Simulation summary

HSE06 ΔSCF on r2SCAN geometries gives an In atom (with a share of the trapped electrons; neighbours O at 2.08, 2.17, 2.27 and 2.54 Å; nearest metal Ga at 2.61 Å; 1.46 Å from the defect) at an O vacancy (charge 0; the missing O was bonded to 2 In and 1 Ga; nearest metals In at 1.5 Å, Ga at 1.9 Å, Zn at 3.0 Å, In at 3.1 Å and Ga at 3.4 Å) in amorphous InGaZnO4 of low density (4.75 g/cm³) (remark: not checked against measurements; a learned potential made the glass; includes a lasting rearrangement of the glass) a core-level In 3d binding-energy shift (relative to its element's mean in the defect-free film) of -0.32 eV.